DFT results

Au₂Ag₂Ga (C2/c); r2SCAN meta-GGA; mean Ga-site bond distance (CN = 12) 2.905 Å